Calculated properties

Sn$_{4}$Si$_{4}$C$_{5}$Ge$_{3}$ [P1] by HSE12s (remark: doubtful) → density of states within about 0.4 eV of the Fermi level 0.079 states/eV per atom
Rb2LaNb2O7Cl [P4/mmm], N substituting for O (6-fold site), 7.14% N by r²SCAN → calculated widest gap near the Fermi level 0.432 eV